Formula  Symmetry  Theory  States at the Fermi level [per eV per atom]
TiNi₄Ir  F4̄3m, no. 216  DFT-r2SCAN  0.72
VAu₂  Immm, no. 71  DFT-r2SCAN  0.44
Ti3Ir2Au  P4/mmm  DFT-r2SCAN  0.72
Ba₃As  R3̄m, no. 166  r²SCAN+rVV10  0.19
Ti₄CuSnN₂  P6̄m2, no. 187  DFT-r2SCAN  0.35
SrPtN  P4/mmm  DFT-r2SCAN  0.31
V₂RhC  P6₃/mmc, no. 194  DFT-r2SCAN  0.77
MoCrIr6  P-6m2  DFT-r2SCAN  0.62